{"compound": "Ga2AlAs3", "space_group": "Imm2", "method": "r2SCAN+D3(BJ)", "remark": "doubtful: it includes the strain energy of another functional's geometry", "formation enthalpy [eV/atom]": -0.5}
{"compound": "BaSrZrPbO6", "space_group": "F-43m", "method": "PBE", "remark": "doubtful: it includes the strain energy of another functional's geometry", "formation enthalpy [eV/atom]": -2.4}